{"compound": "orthorhombic CrRh4Ir intermetallic", "space_group": "Cmmm", "method": "r2SCAN meta-GGA", "site moments (Cr) [μB]": 2.45, "site moments (Ir) [μB]": -0.26}
{"compound": "Ca2RuO4", "space_group": "Pbca", "method": "r2SCAN meta-GGA", "electron density of states mass [m_e]": 7.5, "effective density of conduction states at 300 K [per cm³]": 5.2e+20, "distance to the next conduction band of its spin [eV]": 0.00, "hole mass [m_e]": 2.9, "hole density of states mass [m_e]": 10, "effective density of valence states at 300 K [per cm³]": 8.5e+20}
{"compound": "tetragonal CsRb2AsS4", "space_group": "I-42m", "method": "r²SCAN+rVV10", "hole mass (in the ab plane) [m_e]": 2.2, "hole mass (along c) [m_e]": 36}
{"compound": "rhombohedral sodium actinium telluride NaAcTe2", "space_group": "R-3m", "method": "r²SCAN+rVV10", "energy above hull [meV/atom]": 0.0, "cohesive energy [eV/atom]": 4.15, "density [g/cm³]": 5.78, "formation energy with spin-orbit coupling [eV/atom]": -1.644}
{"compound": "trigonal strontium yttrium silver bromide SrYAgBr6", "space_group": "P-31c", "method": "r²SCAN+rVV10", "theoretical least direct gap [eV]": 3.81}
{"compound": "RbLi2AcI6", "space_group": "R-3", "method": "r²SCAN+rVV10", "electrons per atom (filled shells, Rb 4p)": 6.0, "band centre from the valence band top (filled shells, Rb 4p) [eV]": -9.75, "electrons per atom (filled shells, Ac 6d)": 1.8, "electrons per atom (filled shells, Ac 5f)": 0.5, "band centre from the valence band top (filled shells, Ac 5f) [eV]": -1.72, "electrons per atom (filled shells, I 5p)": 5.5}
{"compound": "tetragonal FeNi2Al3 intermetallic", "space_group": "P4/mmm", "method": "r2SCAN meta-GGA", "remark": "metallic, and in good metals electrons carry most of the heat", "bulk over shear modulus": 1.57, "longitudinal sound speed [km/s]": 6.99, "transverse sound speed [km/s]": 4.10, "mean sound speed [km/s]": 4.55, "Debye temperature [K]": 595, "minimum lattice thermal conductivity [W/(m K)]": 1.6}
{"compound": "monoclinic copper rhodium selenide CuRhSe4", "space_group": "C2/m", "method": "r2SCAN meta-GGA", "interband ε2 (3 eV)": 13, "interband ε2 (5 eV)": 4.8}